Calculated properties

clean amorphous HfO2 after replacing O with 2 F at 7.5 nm⁻², recoil ejection of HfF5 from the surface, outward normal recoil on the HfF5 moiety as a whole, bridging ligands shared with neighbours included, surface coordination 2 Hf-F/4 F-Hf, Hf 1.82 Å down from the highest atom, 1.19 nm² surface cell, 0 K, 16.5 eV, one trajectory by r2SCAN molecular dynamics (remark: may be off, as the trajectory didn't conserve energy well; a learned potential made the glass) → rise of the HfF5 (at 144.4 fs) 3.54 Å, rise of the HfF5 (at 170.65 fs) 4.03 Å, rise of the HfF5 (at 196.11 fs) 4.51 Å, rise of the HfF5 (at 224.36 fs) 5.02 Å